Calculated properties

formula & symmetry & measured & method & direction-averaged optical dielectric constant & long-wavelength index of refraction (isotropic average) & optical anisotropy Δn (n$_{e}$ − n$_{o}$) \\
\hline
cubic AlN & F-43m, cubic & electronic permittivity 4.2 (zinc blende); AlN (P63mc): refractive index 2.15 (infrared) & PBE+D3 & 4.606 & 2.146 & 0.000 \\